## non-crystalline SiO₂ with 4.1 surface OH per nm², reaction O-H* + SiH2(NHtBu)2 → O-SiH2(NHtBu)* + tBuNH2 (first ligand exchange), 1.45 nm² slab cell
ωB97M-V//r²SCAN+rVV10 with a CCSD(T) cluster correction results
remark: r2SCAN+rVV10 missed its lab check on barriers; one patch of a glass that a learned potential made
activation barrier relative to the adsorbed state: 0.45 eV
energy of the transition state above the separated reactants: -0.82 eV
Ea,rev (from adsorbed products): 0.69 eV
energetic span of the reaction path, desorption included (largest rise from any state to a later one): 0.58 eV

## Si₀.₅Ge₀.₅(100)-(2×1) with one H per dimer atom, etch step (*Ge)2(*SiH)GeH + HF(g) + H2O(g) → (*Ge)2(*SiH)GeF + H2(g) + H2O(g) (HF replacing H, with H2O as the proton's relay), lateral cell area of 1.22 nm²
ωB97M-V//r²SCAN+rVV10 results
remark: r2SCAN+rVV10 missed its lab check on barriers; one random arrangement of the alloy
activation barrier relative to the adsorbed state: 1.84 eV
ΔETS (relative to the separated reactants): 1.10 eV
reverse activation barrier relative to the adsorbed products: 1.91 eV
effective barrier including desorption, defined as the largest rise from any state to a later state: 1.84 eV